Q: What does LDA give for a sheet of WMoS₃Se (Pmn2₁) (3 layers) (remark: doubtful)?
A: The E_vac − E_VBM is 5.89 eV.